Calculated properties

Task: estimate the LAK on r2SCAN geometries result for an O atom (bonded to 1 In and 2 Ga at 1.88 to 2.01 Å) in amorphous In-Ga oxide (In:Ga = 1:5) (defect-free, quenched sample 7) (remark: such values missed their lab check; a learned potential made the glass).
Answer: NQCC C_Q for ¹⁷O 4.69 MHz

Task: estimate the LAK on r2SCAN geometries result for an O atom (bonded to 3 Ga and 1 Zn at 1.94 to 2.07 Å) in amorphous Ga-Zn mixed oxide with a molar Ga-to-Zn ratio of 5:1 (no defects, quench #6) (remark: such values missed their lab check; a learned potential made the glass).
Answer: NQCC C_Q for ¹⁷O -3.10 MHz

Task: estimate the r2SCAN result for an O atom (neighbours Ga at 1.85 Å (which has 5 O), Ga at 1.85 Å (5 O), In at 2.07 Å (5 O); 3.45 Å from the defect) at interstitial H (charge -1; as H on metal; nearest metals In at 1.8 Å, Ga at 2.2 Å, Ga at 2.5 Å, Ga at 2.7 Å and In at 2.8 Å) in In-Ga-Zn oxide (amorphous, 1:4:1 metal atomic ratio) (remark: such values missed their lab check; a learned potential made the glass; usually not the lowest form at this charge; includes a lasting rearrangement of the glass).
Answer: NQCC C_Q for ¹⁷O 4.66 MHz and EFG tensor asymmetry 0.62

Task: estimate the r2SCAN result for an O atom (bonded to 2 Ga and 2 Zn; 2.65 Å from the defect) at interstitial H (charge -1; as H on metal; nearest metals Ga at 1.6 Å, Zn at 1.9 Å, Ga at 3.0 Å, Ga at 3.3 Å and Ga at 3.6 Å) in amorphous Ga-Zn oxide (Ga:Zn = 2:1) (remark: such values missed their lab check; a learned potential made the glass; usually not the lowest form at this charge; includes a lasting rearrangement of the glass; the sign means little, as η is near 1).
Answer: NQCC C_Q for ¹⁷O 1.72 MHz and EFG tensor asymmetry 0.97

Task: estimate the r2SCAN result for an O atom (neighbours Ga at 1.84 Å (which has 4 O), Zn at 2.02 Å (4 O), In at 2.11 Å (5 O); 3.22 Å from the defect) at an O vacancy (charge +2; the missing O was bonded to 4 Zn; nearest metals Zn at 2.3 Å, Zn at 2.4 Å, Zn at 2.4 Å, Zn at 3.3 Å and Zn at 3.4 Å) in amorphous InGaZnO4 (remark: such values missed their lab check; a learned potential made the glass).
Answer: NQCC C_Q for ¹⁷O 4.01 MHz and EFG tensor asymmetry 0.50

Task: estimate the r2SCAN result for an O atom (bonded to 4 In; 3.12 Å from the defect) at an O vacancy holding two H (charge 0; as two H on metals; the missing O was bonded to 2 In and 2 Ga; nearest metals In at 1.9 Å, Ga at 2.1 Å, In at 2.1 Å, Ga at 2.9 Å and Ga at 3.4 Å) in amorphous In-Ga oxide (In:Ga = 2:1) (remark: such values missed their lab check; a learned potential made the glass; includes a lasting rearrangement of the glass).
Answer: NQCC C_Q for ¹⁷O 1.63 MHz and EFG tensor asymmetry 0.89

Q: What does HSE06 on r2SCAN geometries give for an O atom (bonded to 3 In and 1 Ga; 3.59 Å from the defect) at interstitial H (charge -1; as H on metal; nearest metals In at 1.8 Å, Ga at 2.4 Å, Ga at 2.9 Å, In at 2.9 Å and Zn at 3.0 Å) in In-Ga-Zn oxide (amorphous, 3:2:1 metal atomic ratio) (remark: such values missed their lab check; a learned potential made the glass; usually not the lowest form at this charge)?
A: The NQCC C_Q for ¹⁷O is 2.80 MHz.

Task: estimate the r2SCAN result for an O atom (bonded to 1 Ga and 3 Zn; 2.79 Å from the defect) at interstitial H (charge -1; as H on metal; nearest metals Zn at 1.7 Å, Ga at 1.7 Å, Ga at 2.7 Å, Zn at 2.8 Å and Zn at 3.1 Å) in amorphous Ga-Zn mixed oxide with a molar Ga-to-Zn ratio of 1:2 (remark: such values missed their lab check; a learned potential made the glass; usually not the lowest form at this charge).
Answer: NQCC C_Q for ¹⁷O 1.70 MHz and EFG tensor asymmetry 0.71

Q: What does LAK on r2SCAN geometries give for an O atom (bonded to 3 Zn; 3.39 Å from the defect) at interstitial H (charge +1; as a hydroxyl; nearest metals Zn at 2.3 Å, Zn at 2.3 Å, Zn at 2.4 Å, Zn at 2.6 Å and Zn at 2.9 Å) in amorphous Ga-Zn mixed oxide with a molar Ga-to-Zn ratio of 1:5 (remark: such values missed their lab check; a learned potential made the glass)?
A: The NQCC C_Q for ¹⁷O is 2.71 MHz.

Task: estimate the HSE06 on r2SCAN geometries result for an O atom (bonded to 3 In and 1 Zn; to 2 In and 1 Zn without the defect; 3.15 Å from the defect) at interstitial H (charge -1; as H on metal; nearest metals In at 2.0 Å, In at 2.0 Å, Ga at 2.6 Å, Zn at 3.2 Å and In at 3.3 Å) in In-Ga-Zn oxide (amorphous, 2:3:1 metal atomic ratio) (remark: such values missed their lab check; a learned potential made the glass; usually not the lowest form at this charge).
Answer: NQCC C_Q for ¹⁷O 2.96 MHz

Task: estimate the HSE06 on r2SCAN geometries result for an O atom (bonded to 2 In and 1 Zn; 3.20 Å from the defect) at interstitial H (charge +1; as a hydroxyl; nearest metals In at 2.7 Å, Zn at 2.7 Å, Zn at 2.8 Å, In at 2.8 Å and In at 2.9 Å) in amorphous In-Ga-Zn oxide (In:Ga:Zn = 4:1:1) (remark: such values missed their lab check; a learned potential made the glass).
Answer: NQCC C_Q for ¹⁷O 4.52 MHz

Task: estimate the LAK on r2SCAN geometries result for an O atom (bonded to 1 In and 2 Ga; 2.43 Å from the defect) at an O vacancy holding one H (charge +1; as H on metal; the missing O was bonded to 2 In and 2 Ga; nearest metals Ga at 1.9 Å, In at 2.1 Å, In at 2.3 Å, Ga at 2.5 Å and Ga at 3.7 Å) in amorphous In-Ga oxide (In:Ga = 1:2) (remark: such values missed their lab check; a learned potential made the glass; the structure isn't a minimum in HSE06).
Answer: NQCC C_Q for ¹⁷O 4.94 MHz